DFT results

| compound | space group | method | calculated least direct gap [eV] |
|---|---|---|---|
| rhombohedral indium niobium oxide InNbO3 | R-3, #148 | hybrid DFT (HSE06) | 1.67 |